DFT results

formula	symmetry	case	theory	remark	surface energy [J/m²]
trigonal Sn3CGe2	P3m1	(11-20) surface, film 4.1 angstroms in thickness	PBE+rVV10L	doubtful: it includes the strain energy of another functional's geometry	0.5
hexagonal HfWN2	P-6m2	(11-20) surface, film 7.4 angstroms in thickness	PET-OMat-S (machine-learned potential)	-	2.0